Calculated properties

Task: estimate the PET-MAD-S 1.6 (machine-learned potential) result for tetragonal TiNb4C4 (titanium niobium carbide) [I4/m, No. 87] (-2% [110] uniaxial strain).
Answer: strain-induced change in total energy 5.781 meV per atom and σ (uniaxial, tension positive) -7.510 GPa

Q: What does PET-OMat-S (machine-learned potential) give for rhombohedral HfTaC2 (hafnium tantalum carbide) [R-3m, No. 166] ((10-10) in-plane biaxial strain of -3%)?
A: The strain-induced change in total energy is 40.19 meV per atom and the mean in-plane stress σ_∥ (positive = tensile) is -19.06 GPa.